DFT results

compound	case	method	remark	result
gas-phase reaction Ta(NEt2)5 + HF → TaF(NEt2)4 + HNEt2	-	ωB97M(2)//PBE0-D3(BJ)	not checked against measurements	reaction enthalpy at 298 K -120.6 kJ/mol
addition MoO2I2(g) + HCl(g) → MoO(OH)ClI2(g)	-	PBE0-D3(BJ)//ωB97X-D3(BJ)	not checked against measurements	reaction enthalpy at 298 K -3.8 kJ/mol
gas-phase protolysis MoO2Cl2 + (CH3)3CNH2 → MoO2((CH3)3CNH)Cl + HCl	-	ωB97M-V//ωB97X-D3(BJ)	this method missed its lab check on transition metals' reaction enthalpies	reaction enthalpy at 298 K 13.4 kJ/mol; Gibbs energy of reaction at 100 °C and 1 bar 23.3 kJ/mol; Gibbs energy of reaction at 200 °C and 1 bar 26.4 kJ/mol; Gibbs energy of reaction at 300 °C and 1 bar 29.5 kJ/mol; Gibbs energy of reaction at 400 °C and 1 bar 32.5 kJ/mol
protolytic elimination of HCl from MoCl5 + HI to form MoCl4I in the gas phase	-	PBE0-D3(BJ)//ωB97X-D3(BJ)	the same calculation in ωB97M-V missed its lab check on transition metals' reaction enthalpies	reaction enthalpy at 298 K -14.8 kJ/mol
the gas-phase reaction HfCpCl3 → HfCpCl2 + Cl	-	r2SCAN+rVV10//PBE0-D3(BJ)	not checked against measurements	reaction enthalpy at 298 K 488.2 kJ/mol
gas-phase reaction Ta(NtBu)(NMe2)3 + HF → Ta(NtBu)F(NMe2)2 + HNMe2	-	ωB97M(2)//PBE0-D3(BJ)	not checked against measurements	reaction enthalpy at 298 K -84.5 kJ/mol
gas-phase reaction Mo(NMe2)6 + H2O → Mo(NMe2)5(OH) + HNMe2	-	ωB97M(2)//PBE0-D3(BJ)	not checked against measurements	reaction enthalpy at 298 K -8.5 kJ/mol
gas-phase reaction CH3NHCH2CH2N(CH3)CH3 → CH3N(CH3)CHCH2 + CH3NH2	-	rev-vdW-DF2//PBE0-D3(BJ)	not checked against measurements	reaction enthalpy at 298 K 34.5 kJ/mol
gas-phase reaction cyclo[C(C(CH3)2)CHCHC(CH2)CHCH] → cyclo[C(C(CH2)(CH3))CHCHC(CH2)CHCH] + H	-	optB88-vdW//PBE0-D3(BJ)	-	reaction enthalpy at 298 K 281.2 kJ/mol
gas-phase reaction MoOBr3 → MoOBr2 + Br	-	r2SCAN-D4//PBE0-D3(BJ)	not checked against measurements	reaction enthalpy at 298 K 291.4 kJ/mol
gas-phase conversion of TaBr5 to Ta(SiH3)Br4 via silylation by SiH4 with release of HBr	-	PW6B95-D3(BJ)//ωB97X-D3(BJ)	not checked against measurements	reaction enthalpy at 298 K 114.0 kJ/mol
the gas-phase reaction CH3NHCN → CH3 + NHCN	-	optB88-vdW//PBE0-D3(BJ)	-	reaction enthalpy at 298 K 295.0 kJ/mol
gas-phase reaction Zn(C2H5)(dmap) → Zn(dmap) + C2H5	dmap: 1-dimethylamino-2-propoxide	RPBE//PBE0-D3(BJ)	not checked against measurements	reaction enthalpy at 298 K 241.4 kJ/mol
the gas-phase silylation SiH(N(CH3)2)3 + SiH4 → CH3N(CH3)Si(N(CH3)2)(SiH3)N(CH3)CH3 + H2	-	PW6B95-D3(BJ)//ωB97X-D3(BJ)	not checked against measurements	reaction enthalpy at 298 K 15.9 kJ/mol
gas-phase reaction Ir(EtCp)(chd) → Ir(EtCp) + chd	chd: 1,3-cyclohexadiene	r2SCAN+rVV10//PBE0-D3(BJ)	not checked against measurements	reaction enthalpy at 298 K 454.5 kJ/mol
gas-phase reaction CH2CHCHCH2 → CH2CHCHCH + H	-	PBE0-D3(BJ)	not checked against measurements	reaction enthalpy at 298 K 453.5 kJ/mol; reaction entropy at 298 K and 1 bar 125 J/(mol K)